Ti₃PN(110) surface [Cmcm, orthorhombic], 12.1 Å thin film by PET-MAD-S 1.6 (machine-learned potential) => surface energy 2.45 J m⁻²
RhNiAl₂(110) surface [Fm-3m, cubic], 8.3 Å thin film by PET-OMat-S (machine-learned potential) => surface energy 1.45 J m⁻²
Sc4RhPt2Zn [R-3m], (10-10) surface, 6.6 Å film by PET-MAD-S 1.6 (machine-learned potential) => surface energy 1.61 J m⁻²
Cu3In [I4/mmm], (100) surface, 7.6 Å film by PET-OMat-S (machine-learned potential) => surface energy 1.16 J m⁻²
Ni₂AuSn₂(11-20) surface [P3m1, trigonal], 8.5 Å thin film by LDA (remark: doubtful: it includes the strain energy of another functional's geometry) => surface energy 1.45 J m⁻²
hexagonal close-packed Ba(0001) surface, 14.2 Å thin film by MACE-MPA-0 (machine-learned potential) => surface energy 0.24 J m⁻²
Co₅Pd₂(100) surface [C2/m, monoclinic], 8.4 Å thin film by r2SCAN => surface energy 2.10 J m⁻²
Sr₂NiCu(11-20) surface [R3m, rhombohedral], 4.2 Å thin film by HSE06 (remark: doubtful: it includes the strain energy of another functional's geometry) => surface energy 0.62 J m⁻²
V3W3Cr2 [Immm], (010) surface, 4.3 Å film by r2SCAN => surface energy 3.25 J m⁻²
KNaPdS₂(010) surface [Cmc2₁, orthorhombic], 11.0 Å thin film by PBEsol => surface energy 0.53 J m⁻²
Pd₃Te₂(0001) surface [R32, rhombohedral], 7.9 Å thin film by r2SCAN => surface energy 1.07 J m⁻²
ThCu₂P₂(11-20) surface [P-3m1, trigonal], 7.9 Å thin film by HSE12s (remark: doubtful: it includes the strain energy of another functional's geometry) => surface energy 1.08 J m⁻²